Simulation summary

defect complex of N_O and H near the interface of amorphous Al2O3 on amorphous InGaZnO4, a-InGaZnO4 side of interface 2, d = 2.7 Å; HSE06 (remark: one site in one model; includes a wider rearrangement of the stack; an unsure charge correction; its depth differs with its charge; not checked against measurements); H dissociation energy to interstitial H 4.7 Å into a-InGaZnO4, EF at the VBM of a-InGaZnO4: -0.28 eV; E_bind (> 0 if bound) relative to interstitial H 4.7 Å into amorphous InGaZnO4, EF at mid-gap (a-InGaZnO4): -0.16 eV